{"compound": "Tb3O4F", "space_group": "C2/m", "method": "HSE06", "remark": "4f levels left out", "computed least direct gap [eV]": 5.76}